{"formula": "amorphous InGaZnO4", "case": "O atom (neighbours Zn at 1.90 Å (which has 4 O), Zn at 1.94 Å (4 O), Zn at 1.98 Å (4 O), In at 2.12 Å (4 O); 2.99 Å from the defect) at an O vacancy (charge +1; the missing O was bonded to 3 In; nearest metals In at 1.9 Å, In at 2.0 Å, In at 2.2 Å, Zn at 3.1 Å and In at 3.2 Å)", "xc": "HSE06 on r2SCAN geometries", "remark": "a learned potential made the glass; it may ionize in a larger cell; this form is never the stable one in HSE06", "s-like net spin within the atom's PAW radius [electrons]": 0.009, "p-projected spin density integrated over the atomic PAW sphere [electrons]": 0.067}
{"formula": "otherwise H-covered Si(001)-2×1", "case": "reaction PH2* + H* → PH* + H2(g) (elimination from an adsorbed fragment; the group's H leaves with the other site's H, and its P atom bonds to that site) at neighbouring atoms of two dimers in one row (Si-PH2 and Si-H), 2.36 nm² cell", "xc": "RPBE//r2SCAN+rVV10", "remark": "not checked against measurements", "reaction energy with products at infinite separation [eV]": 1.34, "energy change of reaction up to the adsorbed products [eV]": 1.37, "desorption energy E_des (gaseous product) [eV]": -0.03}
{"formula": "Mo6 adsorbed on the fluorinated α-Al2O3(0001) surface with 15.3 bridging F atoms per nm²", "case": "lowest-energy geometry found, no chemical reaction with the support", "xc": "r2SCAN+rVV10", "remark": "this method missed its lab check", "energy per atom to break the cluster up completely into isolated adatoms on the surface [eV]": 2.51, "energy per atom relative to the bulk metal [eV]": 3.33, "E_b = (E_slab + n E_atom − E_cluster/slab)/n [eV]": 2.66, "energy required to break up into separate 4- and 2-atom clusters on the surface [eV]": 5.07, "energy required to break up into separate 3- and 3-atom clusters on the surface [eV]": 6.87}
{"formula": "supported Ru_4 cluster on bare m-HfO2(-111)", "case": "unreacted adsorbed state", "xc": "DFT (PBEsol)", "remark": "the same calculation in r2SCAN+rVV10 missed its lab check", "energy of the heaped or upright form less the flat-lying form [eV]": -0.03}
{"formula": "Mo(C6H6)2 adsorbed on Si-terminated tetragonal MoSi2(112)", "xc": "optB88-vdW//rev-vdW-DF2", "remark": "the same calculation in rev-vdW-DF2 missed its lab check", "adsorbate binding energy (negative = attractive) [eV]": -1.17, "E_form (ref. Mo(s), CH4(g), H2(g)) [eV]": 12.98}
{"formula": "a-Si3N4 with 4.3 NH2/nm² and 4.3 NH/nm²", "case": "reaction C5H9O2* + H2O → tBuCOOH + OH* at a full inhibitor layer of pivalic acid (bound by tBuCOOH + NH2* → C5H9O2* + NH3; 3.4 per nm²), A = 1.16 nm² per cell", "xc": "optB88-vdW//r2SCAN+rVV10", "remark": "r2SCAN+rVV10 missed its lab check on layers' densities and losses; its edge-sharing tetrahedra may be unusually reactive; one patch of a glass that a learned potential made; the slab has a lower form", "reaction energy from the separated reactants to the adsorbed products [eV]": -0.90, "ΔE_r for non-interacting reactants going to non-interacting products [eV]": 0.23, "desorption energy E_des of the gas-phase product [eV]": 1.13}
{"formula": "homogeneous gas-phase protolytic reaction between AlF3 and HCl producing AlClF2 and HF", "xc": "ωB97M-V//ωB97X-D3(BJ)", "Eckart tunnelling factor κ at 100 °C for the highest TS": 1, "Eckart tunnelling factor κ at 200 °C for the highest TS": 1, "Eckart tunnelling factor κ at 300 °C for the highest TS": 1, "Eckart tunnelling factor κ at 400 °C for the highest TS": 1}
{"formula": "SiO2 on Si(001) (model 2)", "case": "Si dangling bond (backed by three Si, a model of the Pb1 centre) near the interface, 1.1 Å into the Si from interface 2, total charge 0, reaction: Si• + H2 → Si-H + H", "xc": "r2SCAN + transition-state theory with a kT/h prefactor", "remark": "one path at one site in one model; the released atom ends up bonded, not free; the same calculation in HSE06 missed its lab check", "common logarithm of the forward rate coefficient in s⁻¹, with zero-point correction, at 125 °C": 1.8, "common logarithm of the forward rate coefficient in s⁻¹, with zero-point correction, at 400 °C": 6.6, "log10 k_−1 (k_−1 in s⁻¹, reverse step, ZPE-corrected) at 125 °C": 6.7, "log10 k_−1 (k_−1 in s⁻¹, reverse step, ZPE-corrected) at 400 °C": 9.5}
{"formula": "P42/nmc tetragonal ZrO2, Y on 6.25% of cation sites, compensating O vacancies on 1.56% of O sites", "case": "polar-phase (001) in-plane lattice, ε_∥ = 0%, this phase in its lowest-energy epitaxial orientation, single quasirandom Zr30Y2O63 supercell", "xc": "DFT (PBEsol)", "remark": "not checked against measurements", "average high-frequency dielectric constant ε_∞": 5.46}
{"formula": "isolated neutral N–Ti diatomic system", "case": "lowest electronic state found, relative to the separated-atom limit", "xc": "scalar-relativistic Hartree-Fock", "remark": "not checked against measurements", "two-body interaction energy at 0.1 Å separation [eV]": 11212.5, "two-body interaction energy at 0.125 Å separation [eV]": 7859.9, "two-body interaction energy at 0.15 Å separation [eV]": 5779.2, "two-body interaction energy at 0.2 Å separation [eV]": 3376.5, "two-body interaction energy at 0.25 Å separation [eV]": 2108.0, "two-body interaction energy at 0.3 Å separation [eV]": 1393.3}
{"formula": "amorphous SiO2 with one OH group to six Si", "xc": "r2SCAN on r2SCAN+rVV10 cells", "remark": "the glass is a bond-switching model", "static dielectric constant": 3.94, "electronic dielectric constant": 2.13}
{"formula": "perovskite BaTiO3 with 6 Ti replaced by Hf in a supercell of 8 formula units", "case": "single SQS, zero stress, space group P4mm, pseudocubic axes a ≤ b ≤ c", "xc": "DFT (PBEsol)", "remark": "not checked against measurements; the cell is polar, so this may be a frozen ferroelectric's response; its symmetry isn't settled; includes local shifts around the defects", "ionic contribution to the polarization based on formal charges [μC/cm2]": 7.8}
{"formula": "Mo(110) with 0.9×10¹⁴ F/cm² on its terrace", "case": "etch step *MoO2F + *F → MoO2F2(g) (the Mo is an adatom, and takes F from the terrace), surface area of 1.12 nm² per cell", "xc": "r2SCAN+rVV10", "remark": "not checked against measurements", "ΔE_rxn (to separated products) [eV]": 4.90, "ΔE to the adsorbed final state, prior to desorption [eV]": 0.58, "desorption energy of the product molecule [eV]": 4.32, "E_rxn to the adsorbed product (lowest-energy configuration found) [eV]": 0.35, "negative of the adsorption energy of the gaseous product in its most stable adsorbed form found [eV]": 4.54}
{"formula": "Ru substituting for Cu at the (101)[010] symmetric tilt grain boundary in θ-CuAl2", "case": "one solute atom per 0.92 nm²", "xc": "r2SCAN meta-GGA", "remark": "not checked against measurements; a lower structure of the clean boundary exists", "solute segregation energy to the energetically preferred site from a substitutional site in bulk CuAl2 (negative if bound) [eV]": -0.27}
{"formula": "Ru(10-15) surface with a cyclopentadienyl adlayer", "case": "in-plane cell area 1.69 nm²", "xc": "rev-vdW-DF2", "work function at a coverage of 2.4 per nm² [eV]": 3.79, "average Bader charge per adsorbate at a coverage of 2.4 nm⁻² [e]": -0.42, "work function at a coverage of 3.0 per nm² [eV]": 3.72, "average Bader charge per adsorbate at a coverage of 3.0 nm⁻² [e]": -0.48, "work function at a coverage of 3.5 per nm² [eV]": 3.79, "average Bader charge per adsorbate at a coverage of 3.5 nm⁻² [e]": -0.49}
{"formula": "amorphous Ta2O5 with 4.7 OH/nm²", "case": "reaction Hf(OtBu)4 → Hf(OtBu)3* + OtBu* (Hf(OtBu)4 = tetrakis(tert-butoxo)hafnium), cell footprint 1.27 nm², gas pressure set to 10 Pa", "xc": "transition-state theory on HSE06-D3(BJ)//r2SCAN+rVV10", "remark": "r2SCAN+rVV10 missed its lab check on sticking probabilities; crowded by its periodic images; one patch of a glass that a learned potential made; the product can fall back, so it assumes a further step that takes 1 s; the slab has a lower form; with estimated vibrations", "lg(r_net / s⁻¹) per site, competing pathways excluded, T = 150 °C": -6.2, "lg(r_net / s⁻¹) per site, competing pathways excluded, T = 250 °C": -5.5, "lg(r_net / s⁻¹) per site, competing pathways excluded, T = 350 °C": -5.0, "lg(r_net / s⁻¹) per site, competing pathways excluded, T = 450 °C": -6.0}
{"formula": "C2H2 on α-quartz SiO2(0001) with 9.7 geminal silanols per nm²", "case": "intact molecule, surface coverage 0.70 nm^-2", "xc": "r2SCAN+rVV10", "ΔE_vac on adsorption [eV]": -0.03}
{"formula": "Rh", "sg": "Fm-3m", "case": "Co on Rh's site next to a vacancy of Rh, in the lowest form on its migration path", "xc": "r2SCAN meta-GGA", "remark": "the same calculation in PBEsol missed its lab check", "defect relaxation volume [Å3]": -6.4}
{"formula": "isolated neutral P–W diatomic system", "case": "lowest state found, impact parameter b = 0, vs. E_cm", "xc": "scalar-relativistic CCSD(T)", "remark": "not checked against measurements", "distance of closest approach at 1000 eV [Å]": 0.572}
{"formula": "wurtzite gallium(III) nitride", "sg": "P63mc", "case": "substitutional F impurity at the N site, neutral defect, fluorine relaxed off-site into a vacancy–interstitial-like configuration, averaged over crystal directions", "xc": "HSE06 (partly with r2SCAN force constants) + T-matrix and Boltzmann transport", "remark": "the same calculation in r2SCAN missed its lab check; rough, as an atom is too loosely held to be harmonic", "lattice thermal conductivity κ_L (300 K, 1e17 defects/cm³) [W m⁻¹ K⁻¹]": 237, "κ_L at 300 K with 1 × 10¹⁸ defects/cm³ [W m⁻¹ K⁻¹]": 226, "phonon thermal conductivity at 300 K and a defect density of 1 × 10¹⁹ cm⁻³ [W m⁻¹ K⁻¹]": 175, "κ_L at 300 K with 1 × 10²⁰ defects/cm³ [W m⁻¹ K⁻¹]": 78.1}
{"formula": "amorphous SiC:H dielectric whose H atomic fraction is 42% (represented by Si40C44H60)", "case": "reaction Si-H + NH3 → Si-NH2 + H2 of one molecule with one Si-H bond, at one 1.48 Å bond picked as typical, with the attacked Si bonded to 1 H, 1 C and 2 Si, and the leaving H to 1 Si, with the molecule beside it, before it reacts", "xc": "r2SCAN+rVV10", "remark": "the glass is a bond-switching model", "Bader charge on Si at the site of attack [e]": 1.10, "Bader charge on the leaving H atom [e]": -0.66, "net atomic charge of the molecule's N from Bader analysis [e]": -1.19, "QTAIM charge of the transferred H atom [e]": 0.39}
{"formula": "the reaction MoOI4* → MoOI3* + I* on Si-terminated Mo3Si(110)", "xc": "harmonic transition-state theory on optB88-vdW//rev-vdW-DF2", "remark": "the same calculation in rev-vdW-DF2 missed its lab check on barriers", "log₁₀ of the forward rate constant k_f (s⁻¹) at 200 °C": 11.2, "log₁₀ of the forward rate constant k_f (s⁻¹) at 300 °C": 11.4, "log₁₀ of the forward rate constant k_f (s⁻¹) at 400 °C": 11.5, "log₁₀(k_−1/s⁻¹), reverse step, per site with θ = 1 for each reacting adsorbate, T = 300 °C": 1.6, "log10 of the reactive sticking coefficient at 300 °C": 0.0}
{"formula": "a shorted capacitor of wurtzite GaN (0001) between Zr(0001) electrodes", "case": "8 cation planes thick, hcp Zr strained to fit the film, single domain, at the interface that the polarization points toward", "xc": "r2SCAN+rVV10", "remark": "not checked against measurements; an electrode reconstructed; an interface reacted; the film reconstructed here", "N(film)–Zr(electrode) contacts per unit interface area [per nm²]": 68.5, "d_min(N_film–Zr_electrode) [Å]": 2.23, "mean contact distance between the film's nitrogen and the electrode's zirconium atoms [Å]": 2.24, "Ga(film)–Zr(electrode) contacts per unit interface area [per nm²]": 34.2, "d_min(Ga_film–Zr_electrode) [Å]": 2.92, "mean contact distance between the film's gallium and the electrode's zirconium atoms [Å]": 2.94}
{"formula": "NiSi", "sg": "Pnma", "case": "F migration by the interstitial mechanism, on the way F takes a site of Si and pushes that atom out", "xc": "RPBE on rescaled r2SCAN geometries", "remark": "not checked against measurements", "classical energy barrier to three-dimensional migration (no ZPE) [eV]": 0.72, "migration energy E_m for three-dimensional diffusion including r2SCAN ZPE [eV]": 0.68}
{"formula": "zinc-blende SiGe", "sg": "F-43m", "case": "interstitial C, an ordered alloy, charge -1, Cs symmetry, local vibrational mode: the 3rd highest of 3, mostly of atoms other than the defect's C", "xc": "r2SCAN meta-GGA", "fraction of the mode's kinetic energy on a Si atom 1.77 Å from the defect's C atom": 0.47, "fraction of the mode's kinetic energy on a Si atom 1.78 Å from the defect's C atom": 0.38, "fraction of the mode's kinetic energy on a Ge atom 1.87 Å from the defect's C atom": 0.07, "fractional contribution of the defect's carbon atom to the kinetic energy of the mode": 0.03}
{"formula": "bare W(100)", "case": "one impact of a neutral 8 eV He atom, incident along the normal, on a line that passes 1.65 Å from W at the top and 1.80 Å from W at the top, slab at 0 K, at the moment of the greatest force on the projectile", "xc": "r2SCAN+rVV10 on r2SCAN geometries", "remark": "not checked against measurements; one trajectory, not a mean", "relative potential energy (reference: substrate at rest, projectile far from the surface) [eV]": 7.43}
{"formula": "Y3Ni7B2", "sg": "P63/mmc", "case": "r2SCAN-relaxed structure", "xc": "HSE06 + Boltzmann transport with a constant relaxation time", "remark": "the same calculation in r2SCAN missed its lab check on Hall coefficients for a constant mean free path", "weak-field ordinary Hall coefficient at 295 K with the magnetic field along the a axis [×10⁻¹⁰ m³/C]": -3.77, "low-field ordinary Hall coeff. (295 K, B ∥ c, n-type negative) [×10⁻¹⁰ m³/C]": -5.23, "ordinary R_H at 295 K (low-field limit, directional average, negative if electron-like) [×10⁻¹⁰ m³/C]": -4.26}
{"formula": "gaseous SiH3(OSiMe3)", "case": "name: (trimethylsiloxy)silane", "xc": "ωB97M-V without VV10//ωB97X-D3(BJ)", "molecular dipole moment [D]": 1.04}
{"formula": "gas-phase electron-impact dissociative ionization e + CClBrI2 → CClBrI⁺ + I + 2e", "xc": "r2SCAN-D4//ωB97X-D3(BJ)", "thermochemical onset at 0 K [eV]": 9.12}
{"formula": "monoclinic gallium(III) oxide", "case": "substitutional Zn impurity at the Ga site, most stable configuration of each charge state", "xc": "HSE06 hybrid DFT", "remark": "the supercell may bias an open shell's anisotropy; not checked against measurements", "lowest principal value of the force dipole tensor at defect charge q = 0 (positive when it dilates the crystal) [eV]": 3.4, "median of the three elastic dipole tensor eigenvalues for the defect with charge 0 (positive when the crystal tends to expand) [eV]": 4.8, "largest principal value of the elastic dipole tensor in charge state 0 (positive for lattice expansion) [eV]": 4.8}
{"formula": "N-terminated ε-TaN(10-11) with an adsorbed layer of CHC", "case": "in-plane cell area 1.12 nm²", "xc": "rev-vdW-DF2", "work function at a coverage of 4.5 per nm² [eV]": 4.48, "average Bader charge per adsorbate at a coverage of 4.5 nm⁻² [e]": -1.03, "work function at a coverage of 5.4 per nm² [eV]": 4.40, "average Bader charge per adsorbate at a coverage of 5.4 nm⁻² [e]": -0.84, "work function at a coverage of 6.3 per nm² [eV]": 4.27, "average Bader charge per adsorbate at a coverage of 6.3 nm⁻² [e]": -0.71}
{"formula": "the reaction CH3N(C)CHCN(CH2)CH3* → CH3N(C)CHCN(CH)CH3* + H* on Co(0001)", "xc": "rev-vdW-DF2", "d_TS(C-H), breaking bond [Å]": 1.62, "absolute value of the transition-state imaginary frequency, frozen slab [1/cm]": 787, "transition-state net Bader charge of the adsorbate [e]": -1.02, "ZPE(TS) − ZPE(reactant state) [eV]": -0.15}